Task: estimate the r2SCAN meta-GGA result for IrZn3 (Pmmn).
Answer: mean net atomic charge of Ir from Bader analysis -1.12 e and mean net atomic charge of Zn from Bader analysis 0.37 e

Q: What does r2SCAN meta-GGA give for Ag1 Cs2 O4 Pd1 (Amm2)?
A: The magnetization M is 0.1 Bohr magnetons per atom.

Q: What does r2SCAN meta-GGA give for Ti5AgZn6 (Immm)?
A: The Ti 3d orbital occupancy per atom is 3.2, the band center ε_3d − EF of occupied Ti states is -1.39 eV, the Ag 4d orbital occupancy per atom is 9.8, the band center ε_4d − EF of occupied Ag states is -5.28 eV, the Zn 3d orbital occupancy per atom is 9.9 and the band center ε_3d − EF of occupied Zn states is -7.30 eV.

Task: estimate the r2SCAN+U result for CeHg2In3Cl6 (C2/m).
Answer: Ce–Cl nearest-neighbor distance 2.77 Å and Hg–In nearest-neighbor distance 2.81 Å

Task: estimate the r2SCAN+U result for O8 Sn1 Ta1 V2 (Cmmm).
Answer: ε2^inter(3 eV) 1.8 and ε2^inter(5 eV) 3.8

Q: What does r2SCAN meta-GGA give for RbFeHfS3 (P-1)?
A: The Rb 4p orbital occupancy per atom is 6.0, the VBM-referenced center of mass of the occupied Rb 4p partial DOS is -11.94 eV, the Fe 3d orbital occupancy per atom is 6.6, the VBM-referenced center of mass of the occupied Fe 3d partial DOS is -2.61 eV, the Hf 5d orbital occupancy per atom is 2.8 and the S 3p orbital occupancy per atom is 4.8.

Task: estimate the r2SCAN meta-GGA result for Ge1 O4 Pt1 (C2/m).
Answer: Eg (r2SCAN, no SOC) 2.23 eV

Q: What does r2SCAN meta-GGA give for SmPtAl (Pnma)?
A: The Re(ε) at 633 nm is -2.1 and the imaginary part of the dielectric constant at a wavelength of 633 nm is 15.

Task: estimate the HSE06 hybrid DFT result for Cs1 Ge1 Ho1 Se3 (P21/m) (remark: 4f levels left out).
Answer: calculated minimum direct energy gap 1.61 eV

Task: estimate the r2SCAN+rVV10 result for Ac1 Cs1 I6 K2 (R3).
Answer: Ac–I nearest-neighbor distance 3.28 Å, K–I nearest-neighbor distance 3.42 Å and Cs–I nearest-neighbor distance 3.73 Å

Q: What does r2SCAN+U give for Rb2Ni2PoO6 (C2/m)?
A: The average Bader volume per Rb atom is 22.9 Å^3, the average Bader volume per Ni atom is 9.4 Å^3, the average Bader volume per Po atom is 12.2 Å^3 and the average Bader volume per O atom is 14.3 Å^3.

Task: estimate the r2SCAN meta-GGA result for Ag1 Fe1 Sc4 (C2/c).
Answer: formation energy per atom -0.1 eV atom⁻¹

Task: estimate the r2SCAN meta-GGA result for In1 La1 Pt2 (Amm2).
Answer: main component Vzz of the EFG tensor at La -2.68 ×10²¹ V/m², (Vxx − Vyy)/Vzz at the La site 0.82, size of the La NMR quadrupolar coupling CQ 13.3 MHz, maximum lanthanum nuclear quadrupole resonance (NQR) frequency 2.65 MHz, main component Vzz of the EFG tensor at In -6.61 ×10²¹ V/m² and (Vxx − Vyy)/Vzz at the In site 0.99

Task: estimate the r2SCAN meta-GGA result for Al8 Ba1 Sr3 (R3m).
Answer: ε2^inter(0.5 eV) 80, ε2^inter(0.75 eV) 49, ε2^inter(1 eV) 28, ε2^inter(1.25 eV) 21, ε2^inter(1.5 eV) 30 and ε2^inter(2 eV) 16

Q: What does r2SCAN meta-GGA give for ScGe (Pnma)?
A: The volume is 19 Å3/atom.

Task: estimate the r2SCAN meta-GGA result for Mg1 Sc2 Zn2 (P4/mbm).
Answer: volume 20 Å3/atom

Task: estimate the r2SCAN meta-GGA result for CaAg (Pnma).
Answer: width of the hyperbolic region 0.00 eV and ⟨ε2^inter⟩ (800–2500 nm) 33

Q: What does r2SCAN meta-GGA give for Bi1 Fe6 Y12 (Im-3)?
A: The DOS(EF) is 0.95 per eV per atom.

Task: estimate the r2SCAN+U result for Br9 Cs3 Pu2 Sr1 (P-3m1).
Answer: calculated electronic band gap 0.5 eV

Q: What does r2SCAN meta-GGA give for Ga4 La2 Rh1 Zn3 (P-4m2)?
A: The unscreened Drude plasma frequency ħω_p is 4.24 eV, the lowest bare plasma energy over all polarisations is 3.83 eV, the position of the lowest plasmon resonance is 13.36 eV, the negative of the ratio of the real to the imaginary part of the permittivity at 633 nm is 0.37, the solar absorptivity of the opaque material is 38 % and the visible transmittance T_vis at a film thickness of 10 nm is 24 %.

Task: estimate the r2SCAN meta-GGA result for Dy1 O2 Pm1 Se1 (P21/m).
Answer: electron DOS mass mde 1.2 m_0, Nc at room temperature 3.1e+19 per cm³, energy separation between the two lowest conduction bands 0.00 eV, mh* 0.88 m_0, hole DOS mass mdh 2.2 m_0 and effective DOS Nv (T = 300 K) 8.2e+19 per cm³

Q: What does HSE06 hybrid DFT give for Cr1 N1 O5 Ta2 (P21)?
A: The calculated minimum direct energy gap is 2.96 eV and the calculated band gap including spin-orbit coupling is 2.87 eV.

Task: estimate the r2SCAN meta-GGA result for Bi1 Mg5 Sc6 (Cmmm).
Answer: bulk modulus 54 GPa

Task: estimate the r2SCAN meta-GGA result for Ag2 Au1 Np1 O6 (C2/m).
Answer: Np–O nearest-neighbor distance 1.84 Å, Au–O nearest-neighbor distance 1.98 Å and Ag–O nearest-neighbor distance 2.25 Å

Task: estimate the r2SCAN meta-GGA result for Au2 Ca8 Pt1 (C2/m).
Answer: plasma frequency 2.40 eV, Fermi velocity vF (rms) 3.43 ×10⁵ m/s, interconnect figure of merit ρλ 31.5 ×10⁻¹⁶ Ω m², minimum unscreened plasma frequency 2.14 eV, plasma frequency along the direction where it is highest 2.59 eV and ρ × λ (best axis) 28.2 ×10⁻¹⁶ Ω m²

Task: estimate the r2SCAN meta-GGA result for As1 S2 Sc4 (Cmcm).
Answer: plasma frequency 2.14 eV, Fermi velocity vF (rms) 2.49 ×10⁵ m/s, interconnect figure of merit ρλ 28.6 ×10⁻¹⁶ Ω m², minimum unscreened plasma frequency 2.07 eV, plasma frequency along the direction where it is highest 2.28 eV and ρ × λ (best axis) 23.8 ×10⁻¹⁶ Ω m²

Task: estimate the r2SCAN meta-GGA result for Co2 Si4 Y3 (C2/m).
Answer: Y 4d contribution to N(EF) in states per eV per Y atom 0.55, Co 3d contribution to N(EF) in states per eV per Co atom 0.65 and Si 3p contribution to N(EF) in states per eV per Si atom 0.19

Task: estimate the r2SCAN+U result for F8 Pu3 (Pm-3m).
Answer: ε2^inter(0.5 eV) 0.00, ε2^inter(0.75 eV) 0.01, ε2^inter(1 eV) 0.10, ε2^inter(1.25 eV) 0.18, ε2^inter(1.5 eV) 0.41 and ε2^inter(2 eV) 0.32

Task: estimate the r2SCAN meta-GGA result for Ce2ReC2 (Pnma).
Answer: DOS at the Fermi level (SOC included) 0.99 per eV per atom

Task: estimate the r2SCAN meta-GGA result for Fe3NiN (Cmcm).
Answer: volume 10 Å3/atom

Q: What does r2SCAN meta-GGA give for Cs1 F6 Se1 (R-3m)?
A: The magnetization M is 0.0 Bohr magnetons per atom.

Task: estimate the r2SCAN+U result for Na2Co(SeO4)2 (P-1).
Answer: electron DOS mass mde 0.62 m_0, Nc at room temperature 1.2e+19 per cm³, gap to the next-higher conduction band in the same spin channel 0.33 eV, mh* 6.8 m_0, hole DOS mass mdh 11 m_0 and effective DOS Nv (T = 300 K) 9.6e+20 per cm³